With RPBE on r2SCAN geometries, we obtain for vacancy-assisted lithium migration in NiSi$_{2}$ (nickel disilicide) (Fm$\bar{3}$m) (on Si's site, paired with a vacancy of Si) (remark: not checked against measurements; may not be converged with the cell's size) a solute-vacancy binding energy (positive if they attract) of -0.26 eV. With DFT (r2SCAN), we obtain for vacancy-assisted lithium migration in RuSi (ruthenium monosilicide) (Pm$\bar{3}$m) (on Ru's site, paired with a vacancy of Ru) (remark: not checked against measurements) a solute-vacancy binding energy (positive if they attract) of 0.12 eV. With optB86b-vdW on r2SCAN geometries, we obtain for Pd migration by the vacancy mechanism in ZrB2 (P6/mmm) (on Zr's site, paired with a vacancy of Zr) (remark: not checked against measurements; may not be converged with the cell's size) a solute-vacancy binding energy (positive if they attract) of 0.23 eV. Calculations on vacancy-assisted calcium migration in TiSi$_{2}$ (titanium disilicide) (Cmcm) (on Si's site, paired with a vacancy of Si, axes a < c < b) with DFT (r2SCAN) (remark: not checked against measurements) yield a solute-vacancy binding energy (positive if they attract) of 1.40 eV. Calculations on vacancy-assisted lanthanum migration in AlMo$_{3}$ (Pm$\bar{3}$n) (on Mo's site, paired with a vacancy of Mo) with RPBE on r2SCAN geometries (remark: not checked against measurements) yield a solute-vacancy binding energy (positive if they attract) of 2.77 eV. With optB86b-vdW on r2SCAN geometries, we obtain for vacancy-assisted antimony migration in Ti$_{2}$N (dititanium nitride) (P4$_{2}$/mnm) (on Ti's site, paired with a vacancy of Ti) (remark: not checked against measurements; may not be converged with the cell's size; the host rearranges differently round the pair and the lone vacancy) a solute-vacancy binding energy (positive if they attract) of 2.40 eV. With PBEsol on r2SCAN geometries, we obtain for vacancy-assisted palladium migration in RhAl (rhodium aluminide) (Pm$\bar{3}$m) (on Rh's site, paired with a vacancy of Rh) (remark: not checked against measurements) a solute-vacancy binding energy (positive if they attract) of 0.16 eV. With DFT (r2SCAN), we obtain for Zn migration by the vacancy mechanism in Ni2Al3 (P-3m1) (on Al's site, paired with a vacancy of Al) (remark: not checked against measurements) a solute-vacancy binding energy (positive if they attract) of -0.01 eV. With optB86b-vdW on r2SCAN geometries, we obtain for vacancy-assisted sodium migration in PtAl$_{2}$ (platinum dialuminide) (Fm$\bar{3}$m) (on Al's site, paired with a vacancy of Al) (remark: not checked against measurements) a solute-vacancy binding energy (positive if they attract) of 0.31 eV. With PBEsol on r2SCAN geometries, we obtain for Re migration by the vacancy mechanism in NbSi2 (P6222) (on Nb's site, paired with a vacancy of Nb) (remark: not checked against measurements) a solute-vacancy binding energy (positive if they attract) of 0.34 eV. Calculations on vacancy-assisted niobium migration in Al$_{3}$Ru$_{2}$ (I4/mmm) (on Al's site, paired with a vacancy of Al) with optB86b-vdW on r2SCAN geometries (remark: not checked against measurements; a lower, disordered structure isn't counted) yield a solute-vacancy binding energy (positive if they attract) of 0.08 eV. With RPBE on r2SCAN geometries, we obtain for vacancy-assisted iron migration in RhSi (rhodium silicide) (Pnma) (on Rh's site, paired with a vacancy of Rh, axes b < a < c) (remark: not checked against measurements) a solute-vacancy binding energy (positive if they attract) of 0.11 eV. Calculations on vacancy-assisted lanthanum migration in TaB$_{2}$ (tantalum diboride) (P6/mmm) (on Ta's site, paired with a vacancy of Ta) with PBEsol on r2SCAN geometries (remark: not checked against measurements) yield a solute-vacancy binding energy (positive if they attract) of -0.01 eV. Calculations on Bi migration by the vacancy mechanism in AuAl2 (Fm-3m) (on Al's site, paired with a vacancy of Al) with DFT (r2SCAN) (remark: not checked against measurements) yield a solute-vacancy binding energy (positive if they attract) of 0.63 eV. With PBEsol on r2SCAN geometries, we obtain for Ge migration by the vacancy mechanism in IrAl (Pm-3m) (on Al's site, paired with a vacancy of Al) (remark: not checked against measurements) a solute-vacancy binding energy (positive if they attract) of 0.39 eV. Calculations on vacancy-assisted tin migration in NbAl$_{3}$ (niobium trialuminide) (I4/mmm) (on Al's site, paired with a vacancy of Al) with optB86b-vdW on r2SCAN geometries (remark: not checked against measurements) yield a solute-vacancy binding energy (positive if they attract) of 0.40 eV. With RPBE on r2SCAN geometries, we obtain for vacancy-assisted scandium migration in TaC (tantalum monocarbide) (Fm$\bar{3}$m) (on Ta's site, paired with a vacancy of Ta) (remark: not checked against measurements) a solute-vacancy binding energy (positive if they attract) of -0.10 eV. Calculations on vacancy-assisted beryllium migration in NiSi (nickel monosilicide) (Pnma) (on Si's site, paired with a vacancy of Si, axes b < a < c) with RPBE on r2SCAN geometries (remark: not checked against measurements) yield a solute-vacancy binding energy (positive if they attract) of -0.15 eV. With optB86b-vdW on r2SCAN geometries, we obtain for vacancy-assisted tantalum migration in W$_{2}$C (tungsten semicarbide) (P$\bar{3}$1m) (on W's site, paired with a vacancy of W) (remark: not checked against measurements) a solute-vacancy binding energy (positive if they attract) of 0.04 eV. With RPBE on r2SCAN geometries, we obtain for diffusion of the La$_{\mathrm{Ti}}$-V$_{\mathrm{Ti}}$ complex in Ti$_{2}$CN (I4$_{1}$/amd) (an ordered alloy) (remark: not checked against measurements) a solute-vacancy binding energy (positive if they attract) of 0.53 eV. Calculations on vacancy-assisted manganese migration in NbC (niobium(IV) carbide) (Fm$\bar{3}$m) (on C's site, paired with a vacancy of C) with PBEsol on r2SCAN geometries (remark: not checked against measurements; the ideal crystal is unstable in this method) yield a solute-vacancy binding energy (positive if they attract) of 0.24 eV. Calculations on Ta migration by the vacancy mechanism in IrSi (Pnma) (on Ir's site, paired with a vacancy of Ir, axes b < a < c) with DFT (r2SCAN) (remark: not checked against measurements) yield a solute-vacancy binding energy (positive if they attract) of 0.17 eV.